Relaxed structures from a DFT study of CH3CH2CH3 adsorbed on Ir(100)

They can include metastable forms and reference structures, such as a clean host or a free molecule. Learned potentials proposed many of the starting structures, and made any amorphous part.

A slab (C3H8Ir80), relaxed in rev-vdW-DF2 with the first 48 atoms held:
91
Lattice="10.9144 0 0 0 10.9144 0 0 0 25" pbc="T T F"
Ir 0 0 6
Ir 2.729 0 6
Ir 5.457 0 6
Ir 8.186 0 6
Ir 0 2.729 6
Ir 2.729 2.729 6
Ir 5.457 2.729 6
Ir 8.186 2.729 6
Ir 0 5.457 6
Ir 2.729 5.457 6
Ir 5.457 5.457 6
Ir 8.186 5.457 6
Ir 0 8.186 6
Ir 2.729 8.186 6
Ir 5.457 8.186 6
Ir 8.186 8.186 6
Ir 1.364 1.364 7.929
Ir 4.093 1.364 7.929
Ir 6.822 1.364 7.929
Ir 9.55 1.364 7.929
Ir 1.364 4.093 7.929
Ir 4.093 4.093 7.929
Ir 6.822 4.093 7.929
Ir 9.55 4.093 7.929
Ir 1.364 6.822 7.929
Ir 4.093 6.822 7.929
Ir 6.822 6.822 7.929
Ir 9.55 6.822 7.929
Ir 1.364 9.55 7.929
Ir 4.093 9.55 7.929
Ir 6.822 9.55 7.929
Ir 9.55 9.55 7.929
Ir 0 0 9.859
Ir 2.729 0 9.859
Ir 5.457 0 9.859
Ir 8.186 0 9.859
Ir 0 2.729 9.859
Ir 2.729 2.729 9.859
Ir 5.457 2.729 9.859
Ir 8.186 2.729 9.859
Ir 0 5.457 9.859
Ir 2.729 5.457 9.859
Ir 5.457 5.457 9.859
Ir 8.186 5.457 9.859
Ir 0 8.186 9.859
Ir 2.729 8.186 9.859
Ir 5.457 8.186 9.859
Ir 8.186 8.186 9.859
Ir 1.362 1.365 11.818
Ir 4.094 1.365 11.819
Ir 6.823 1.363 11.82
Ir 9.549 1.363 11.821
Ir 1.367 4.095 11.823
Ir 4.091 4.095 11.824
Ir 6.822 4.091 11.818
Ir 9.551 4.092 11.819
Ir 1.367 6.819 11.823
Ir 4.091 6.819 11.824
Ir 6.822 6.823 11.818
Ir 9.551 6.823 11.819
Ir 1.363 9.55 11.818
Ir 4.094 9.55 11.818
Ir 6.823 9.551 11.82
Ir 9.549 9.551 11.82
Ir 0 0 13.641
Ir 2.729 0 13.637
Ir 5.457 0 13.641
Ir 8.186 0 13.64
Ir 0.001 2.729 13.641
Ir 2.729 2.718 13.637
Ir 5.456 2.729 13.64
Ir 8.186 2.729 13.641
Ir 5.47 5.458 13.636
Ir 8.185 5.457 13.637
Ir 10.905 5.457 13.639
Ir 0.001 8.185 13.641
Ir 2.727 8.197 13.637
Ir 5.456 8.184 13.641
Ir 8.186 8.185 13.641
Ir 2.725 5.456 13.671
H 2.824 5.486 15.678
H 5.035 4.83 16.694
H 4.235 7.304 16.727
H 3.836 3.522 16.842
C 2.985 5.531 16.819
H 2.492 7.655 16.858
C 4.082 4.543 17.17
H 2.007 5.209 17.214
C 3.29 6.971 17.186
H 4.244 4.524 18.26
H 3.393 7.072 18.279

A slab (C3H8Ir80), relaxed in rev-vdW-DF2 with the first 48 atoms held:
91
Lattice="10.9144 0 0 0 10.9144 0 0 0 25" pbc="T T F"
Ir 0 0 6
Ir 2.729 0 6
Ir 5.457 0 6
Ir 8.186 0 6
Ir 0 2.729 6
Ir 2.729 2.729 6
Ir 5.457 2.729 6
Ir 8.186 2.729 6
Ir 0 5.457 6
Ir 2.729 5.457 6
Ir 5.457 5.457 6
Ir 8.186 5.457 6
Ir 0 8.186 6
Ir 2.729 8.186 6
Ir 5.457 8.186 6
Ir 8.186 8.186 6
Ir 1.364 1.364 7.929
Ir 4.093 1.364 7.929
Ir 6.822 1.364 7.929
Ir 9.55 1.364 7.929
Ir 1.364 4.093 7.929
Ir 4.093 4.093 7.929
Ir 6.822 4.093 7.929
Ir 9.55 4.093 7.929
Ir 1.364 6.822 7.929
Ir 4.093 6.822 7.929
Ir 6.822 6.822 7.929
Ir 9.55 6.822 7.929
Ir 1.364 9.55 7.929
Ir 4.093 9.55 7.929
Ir 6.822 9.55 7.929
Ir 9.55 9.55 7.929
Ir 0 0 9.859
Ir 2.729 0 9.859
Ir 5.457 0 9.859
Ir 8.186 0 9.859
Ir 0 2.729 9.859
Ir 2.729 2.729 9.859
Ir 5.457 2.729 9.859
Ir 8.186 2.729 9.859
Ir 0 5.457 9.859
Ir 2.729 5.457 9.859
Ir 5.457 5.457 9.859
Ir 8.186 5.457 9.859
Ir 0 8.186 9.859
Ir 2.729 8.186 9.859
Ir 5.457 8.186 9.859
Ir 8.186 8.186 9.859
Ir 1.365 1.363 11.819
Ir 4.096 1.366 11.824
Ir 6.819 1.366 11.824
Ir 9.55 1.363 11.818
Ir 1.365 4.095 11.819
Ir 4.095 4.09 11.823
Ir 6.819 4.09 11.823
Ir 9.55 4.095 11.818
Ir 1.364 6.822 11.821
Ir 4.092 6.821 11.819
Ir 6.823 6.821 11.819
Ir 9.551 6.823 11.82
Ir 1.363 9.549 11.82
Ir 9.552 9.549 11.82
Ir 4.091 9.55 11.818
Ir 6.823 9.55 11.818
Ir -0.001 0.001 13.641
Ir 2.729 0.001 13.641
Ir 8.185 0.001 13.64
Ir 0 2.729 13.637
Ir 2.719 2.728 13.638
Ir 8.198 2.73 13.637
Ir 0 5.457 13.641
Ir 2.73 5.456 13.641
Ir 5.458 5.467 13.639
Ir 8.185 5.456 13.641
Ir 0 8.186 13.64
Ir 2.729 8.186 13.641
Ir 5.457 8.186 13.637
Ir 8.185 8.186 13.641
Ir 5.459 10.901 13.638
Ir 5.455 2.733 13.67
H 5.51 2.651 15.691
H 5.326 0.308 16.593
H 7.599 1.582 16.642
H 3.815 1.216 16.847
C 5.615 2.448 16.82
H 7.6 3.352 16.86
C 4.876 1.16 17.132
C 7.096 2.419 17.154
H 5.116 3.321 17.27
H 4.932 0.938 18.21
H 7.239 2.283 18.238

A slab (C3H8Ir80), relaxed in rev-vdW-DF2 with the first 48 atoms held:
91
Lattice="10.9144 0 0 0 10.9144 0 0 0 25" pbc="T T F"
Ir 0 0 6
Ir 2.729 0 6
Ir 5.457 0 6
Ir 8.186 0 6
Ir 0 2.729 6
Ir 2.729 2.729 6
Ir 5.457 2.729 6
Ir 8.186 2.729 6
Ir 0 5.457 6
Ir 2.729 5.457 6
Ir 5.457 5.457 6
Ir 8.186 5.457 6
Ir 0 8.186 6
Ir 2.729 8.186 6
Ir 5.457 8.186 6
Ir 8.186 8.186 6
Ir 1.364 1.364 7.929
Ir 4.093 1.364 7.929
Ir 6.822 1.364 7.929
Ir 9.55 1.364 7.929
Ir 1.364 4.093 7.929
Ir 4.093 4.093 7.929
Ir 6.822 4.093 7.929
Ir 9.55 4.093 7.929
Ir 1.364 6.822 7.929
Ir 4.093 6.822 7.929
Ir 6.822 6.822 7.929
Ir 9.55 6.822 7.929
Ir 1.364 9.55 7.929
Ir 4.093 9.55 7.929
Ir 6.822 9.55 7.929
Ir 9.55 9.55 7.929
Ir 0 0 9.859
Ir 2.729 0 9.859
Ir 5.457 0 9.859
Ir 8.186 0 9.859
Ir 0 2.729 9.859
Ir 2.729 2.729 9.859
Ir 5.457 2.729 9.859
Ir 8.186 2.729 9.859
Ir 0 5.457 9.859
Ir 2.729 5.457 9.859
Ir 5.457 5.457 9.859
Ir 8.186 5.457 9.859
Ir 0 8.186 9.859
Ir 2.729 8.186 9.859
Ir 5.457 8.186 9.859
Ir 8.186 8.186 9.859
Ir 1.364 1.363 11.818
Ir 4.094 1.363 11.819
Ir 6.824 1.366 11.824
Ir 9.548 1.366 11.824
Ir 1.364 4.095 11.818
Ir 4.093 4.095 11.819
Ir 6.824 4.09 11.823
Ir 9.548 4.09 11.823
Ir 1.365 6.823 11.82
Ir 4.092 6.822 11.821
Ir 6.82 6.821 11.819
Ir 9.551 6.821 11.819
Ir 1.366 9.549 11.82
Ir 4.092 9.549 11.82
Ir 6.82 9.55 11.818
Ir 9.552 9.55 11.818
Ir -0.001 0.001 13.641
Ir 2.728 0.001 13.641
Ir 5.458 0.001 13.641
Ir 0.012 2.73 13.637
Ir 2.729 2.729 13.637
Ir 5.447 2.729 13.637
Ir -0.001 5.456 13.641
Ir 2.728 5.457 13.641
Ir 5.458 5.456 13.642
Ir 8.186 5.467 13.638
Ir 0 8.186 13.641
Ir 2.729 8.186 13.64
Ir 5.457 8.186 13.641
Ir 8.186 8.186 13.637
Ir 8.187 10.902 13.638
Ir 8.184 2.733 13.67
H 8.233 2.665 15.686
H 8.039 0.333 16.617
H 10.311 1.611 16.671
H 6.525 1.245 16.84
C 8.325 2.477 16.819
H 10.308 3.384 16.868
C 7.582 1.192 17.139
C 9.802 2.453 17.168
H 7.821 3.356 17.251
H 7.625 0.985 18.22
H 9.935 2.33 18.255

A slab (C3H8Ir80), relaxed in rev-vdW-DF2 with the first 48 atoms held:
91
Lattice="10.9144 0 0 0 10.9144 0 0 0 25" pbc="T T F"
Ir 0 0 6
Ir 2.729 0 6
Ir 5.457 0 6
Ir 8.186 0 6
Ir 0 2.729 6
Ir 2.729 2.729 6
Ir 5.457 2.729 6
Ir 8.186 2.729 6
Ir 0 5.457 6
Ir 2.729 5.457 6
Ir 5.457 5.457 6
Ir 8.186 5.457 6
Ir 0 8.186 6
Ir 2.729 8.186 6
Ir 5.457 8.186 6
Ir 8.186 8.186 6
Ir 1.364 1.364 7.929
Ir 4.093 1.364 7.929
Ir 6.822 1.364 7.929
Ir 9.55 1.364 7.929
Ir 1.364 4.093 7.929
Ir 4.093 4.093 7.929
Ir 6.822 4.093 7.929
Ir 9.55 4.093 7.929
Ir 1.364 6.822 7.929
Ir 4.093 6.822 7.929
Ir 6.822 6.822 7.929
Ir 9.55 6.822 7.929
Ir 1.364 9.55 7.929
Ir 4.093 9.55 7.929
Ir 6.822 9.55 7.929
Ir 9.55 9.55 7.929
Ir 0 0 9.859
Ir 2.729 0 9.859
Ir 5.457 0 9.859
Ir 8.186 0 9.859
Ir 0 2.729 9.859
Ir 2.729 2.729 9.859
Ir 5.457 2.729 9.859
Ir 8.186 2.729 9.859
Ir 0 5.457 9.859
Ir 2.729 5.457 9.859
Ir 5.457 5.457 9.859
Ir 8.186 5.457 9.859
Ir 0 8.186 9.859
Ir 2.729 8.186 9.859
Ir 5.457 8.186 9.859
Ir 8.186 8.186 9.859
Ir 1.362 1.362 11.824
Ir 4.093 1.366 11.818
Ir 6.822 1.365 11.819
Ir 9.553 1.362 11.823
Ir 1.366 4.092 11.819
Ir 4.094 4.094 11.82
Ir 6.82 4.094 11.82
Ir 9.548 4.093 11.818
Ir 1.366 6.822 11.819
Ir 4.094 6.82 11.82
Ir 6.82 6.821 11.82
Ir 9.548 6.822 11.818
Ir 4.093 9.548 11.818
Ir 6.822 9.549 11.819
Ir 1.362 9.552 11.824
Ir 9.553 9.552 11.823
Ir 2.741 0 13.636
Ir 5.456 0 13.637
Ir 8.175 0 13.638
Ir 2.728 2.727 13.641
Ir 5.457 2.728 13.641
Ir 8.187 2.728 13.641
Ir 10.913 2.74 13.637
Ir 0 5.457 13.637
Ir 2.728 5.457 13.641
Ir 5.457 5.457 13.64
Ir 8.186 5.457 13.641
Ir -0.001 8.174 13.637
Ir 2.728 8.188 13.641
Ir 5.457 8.186 13.641
Ir 8.187 8.187 13.641
Ir 10.912 0 13.671
H 0.07 10.911 15.662
H 1.894 1.329 16.785
H 0.326 2.172 16.845
H 0.395 8.744 16.845
H 1.935 9.636 16.784
C 0.179 10.913 16.811
C 0.875 1.288 17.203
C 0.916 9.645 17.203
H 10.045 10.896 17.153
H 0.957 1.358 18.3
H 1 9.578 18.3

A slab (C3H8Ir80), relaxed in rev-vdW-DF2 with the first 48 atoms held:
91
Lattice="10.9144 0 0 0 10.9144 0 0 0 25" pbc="T T F"
Ir 0 0 6
Ir 2.729 0 6
Ir 5.457 0 6
Ir 8.186 0 6
Ir 0 2.729 6
Ir 2.729 2.729 6
Ir 5.457 2.729 6
Ir 8.186 2.729 6
Ir 0 5.457 6
Ir 2.729 5.457 6
Ir 5.457 5.457 6
Ir 8.186 5.457 6
Ir 0 8.186 6
Ir 2.729 8.186 6
Ir 5.457 8.186 6
Ir 8.186 8.186 6
Ir 1.364 1.364 7.929
Ir 4.093 1.364 7.929
Ir 6.822 1.364 7.929
Ir 9.55 1.364 7.929
Ir 1.364 4.093 7.929
Ir 4.093 4.093 7.929
Ir 6.822 4.093 7.929
Ir 9.55 4.093 7.929
Ir 1.364 6.822 7.929
Ir 4.093 6.822 7.929
Ir 6.822 6.822 7.929
Ir 9.55 6.822 7.929
Ir 1.364 9.55 7.929
Ir 4.093 9.55 7.929
Ir 6.822 9.55 7.929
Ir 9.55 9.55 7.929
Ir 0 0 9.859
Ir 2.729 0 9.859
Ir 5.457 0 9.859
Ir 8.186 0 9.859
Ir 0 2.729 9.859
Ir 2.729 2.729 9.859
Ir 5.457 2.729 9.859
Ir 8.186 2.729 9.859
Ir 0 5.457 9.859
Ir 2.729 5.457 9.859
Ir 5.457 5.457 9.859
Ir 8.186 5.457 9.859
Ir 0 8.186 9.859
Ir 2.729 8.186 9.859
Ir 5.457 8.186 9.859
Ir 8.186 8.186 9.859
Ir 1.365 1.363 11.82
Ir 4.092 1.363 11.82
Ir 6.82 1.365 11.818
Ir 9.552 1.365 11.818
Ir 1.363 4.092 11.819
Ir 4.093 4.091 11.818
Ir 6.824 4.095 11.824
Ir 9.547 4.095 11.823
Ir 1.364 6.823 11.819
Ir 4.093 6.823 11.818
Ir 6.823 6.819 11.823
Ir 9.548 6.819 11.823
Ir 6.82 9.549 11.819
Ir 9.552 9.55 11.819
Ir 1.365 9.551 11.821
Ir 4.092 9.551 11.82
Ir 0 0.001 13.641
Ir 2.729 0 13.64
Ir 5.458 0 13.641
Ir 8.186 0 13.637
Ir -0.001 2.73 13.641
Ir 2.729 2.729 13.641
Ir 5.458 2.729 13.64
Ir 8.185 2.717 13.638
Ir 0.009 5.457 13.638
Ir 2.729 5.457 13.637
Ir 5.445 5.456 13.638
Ir 2.729 8.185 13.641
Ir 5.458 8.185 13.641
Ir 8.185 8.196 13.638
Ir 10.913 8.185 13.641
Ir 8.19 5.46 13.669
H 8.132 5.436 15.695
H 7.538 3.167 16.625
H 5.797 5.126 16.588
C 7.951 5.291 16.822
H 6.37 6.794 16.849
H 9.261 3.549 16.887
C 6.535 5.744 17.13
C 8.235 3.838 17.158
H 8.697 5.964 17.275
H 8.104 3.663 18.238
H 6.326 5.64 18.207
